1. YNi3Si2 in P6/mmm: PBEsol volume 13.6 Å3/atom
2. monoclinic CuNCO in #8, +1.2% uniaxial strain along [010]: PET-MAD-S 1.6 (machine-learned potential) volume 13.3 Å3/atom
3. tetragonal PbSnSeTe in #99: r2SCAN volume 31.6 Å3/atom
4. rhombohedral ordered Sc0.4In0.4Al0.2N in #160, R3m order with 25% unlike pairs: PBEsol volume 11.2 Å3/atom